First-principles data

EI fragmentation Pd(PF3)3 + e⁻ → [PF3]⁺ + Pd(PF3)2 + 2e⁻ (gas phase) by B2GP-PLYP-D3(BJ)//ωB97X-D3(BJ) (remark: not checked against measurements) => thermochemical reaction threshold ΔE(0 K) 12.36 eV
dissociative electron capture by gaseous IrOCl3 to give IrCl3 + O⁻ by PBE0-D3(BJ)//ωB97X-D3(BJ) (remark: not checked against measurements) => thermochemical reaction threshold ΔE(0 K) 2.39 eV
the gas-phase dissociative electron attachment e⁻ + AlFCl2 → AlFCl + Cl⁻ by ωB97M-V//ωB97X-D3(BJ) (remark: not checked against measurements) => thermochemical reaction threshold ΔE(0 K) 1.44 eV
SiBrI + Br⁺ + 2e⁻ channel in the electron ionization of gas-phase SiBr2I by CCSD(T)//ωB97X-D3(BJ) (remark: not checked against measurements) => thermochemical reaction threshold ΔE(0 K) 13.83 eV
dissociative ionization of gaseous Co(SiH3)(CO) to Co(CO)⁺ + SiH3 + 2e⁻ by electron impact by r2SCAN-D4//ωB97X-D3(BJ) (remark: not checked against measurements) => thermochemical reaction threshold ΔE(0 K) 9.80 eV
gas-phase ion-pair formation e⁻ + ScCl3(SMe2) → ScCl3⁻ + Me2S⁺ + e⁻ by PBE0-D3(BJ)//ωB97X-D3(BJ) (remark: not checked against measurements) => thermochemical reaction threshold ΔE(0 K) 7.96 eV
the gas-phase dissociative electron attachment e⁻ + PdOBr → PdO⁻ + Br by PBE0-D3(BJ)//ωB97X-D3(BJ) (remark: not checked against measurements) => thermochemical reaction threshold ΔE(0 K) 1.09 eV
the gas-phase dissociative electron attachment e⁻ + GaMe(SiMe3) → Ga(SiMe3) + CH3⁻ by r2SCAN-D4//ωB97X-D3(BJ) (remark: not checked against measurements) => thermochemical reaction threshold ΔE(0 K) 2.00 eV
dissociative electron attachment to gas-phase ZrO(OH)2 yielding Zr(OH)2⁻ + O by PBE0-D3(BJ)//ωB97X-D3(BJ) (remark: not checked against measurements) => thermochemical reaction threshold ΔE(0 K) 6.86 eV
gas-phase electron-impact dissociative ionization CuS + e⁻ → S⁺ + Cu + 2e⁻ by B2GP-PLYP-D3(BJ)//ωB97X-D3(BJ) (remark: not checked against measurements) => thermochemical reaction threshold ΔE(0 K) 13.08 eV
Br-atom loss on electron ionization of gaseous CCl2BrI (products: CCl2I⁺ + Br + 2 e⁻) by PBE0-D3(BJ)//ωB97X-D3(BJ) => thermochemical reaction threshold ΔE(0 K) 9.95 eV
gas-phase dissociative ionization e⁻ + IrCp(NMe3) → Ir(NMe3) + Cp⁺ + 2 e⁻ by PBE0-D3(BJ)//ωB97X-D3(BJ) (remark: not checked against measurements) => thermochemical reaction threshold ΔE(0 K) 11.74 eV